crystal	space group	case	functional	remark	result
diplatinum silicide	I4/mmm, No. 139	silicon on the platinum site (Si_Pt)	RPBE + dilute-defect thermodynamics	not checked against measurements	Arrhenius formation energy at 300 °C at exact stoichiometry 2.63 eV; apparent activation energy of defect formation at 300 °C for a 0.2 at.% Pt excess 4.20 eV; apparent activation energy of defect formation at 300 °C for a 0.2 at.% Si excess -0.03 eV
Cu2Al3	P-3m1, No. 164	aluminum-site vacancy (V_Al), 1-fold Wyckoff position with site symmetry -3m.	RPBE + dilute-defect thermodynamics	the same calculation in r2SCAN missed its lab check on diffusion in compounds	Arrhenius formation energy at 300 °C at exact stoichiometry 0.31 eV; apparent activation energy of defect formation at 300 °C for a 0.2 at.% Al excess 0.32 eV; apparent activation energy of defect formation at 300 °C for a 0.2 at.% Cu excess 0.31 eV
ZrAl	Cmcm	Zr on Al's site	r2SCAN + dilute-defect thermodynamics	not checked against measurements; uses lower magnetic states in which it wasn't relaxed	Arrhenius formation energy at 300 °C at exact stoichiometry 1.37 eV; apparent activation energy of defect formation at 300 °C for a 0.2 at.% Al excess 2.74 eV; apparent activation energy of defect formation at 300 °C for a 0.2 at.% Zr excess 0.00 eV
Al3Ni	Pnma, No. 62	nickel on the aluminum site (Ni_Al), .m. site of multiplicity 4	RPBE + dilute-defect thermodynamics	not checked against measurements	Arrhenius formation energy at 300 °C at exact stoichiometry 1.29 eV; apparent activation energy of defect formation at 300 °C for a 0.2 at.% Al excess 2.59 eV; apparent activation energy of defect formation at 300 °C for a 0.2 at.% Ni excess 0.32 eV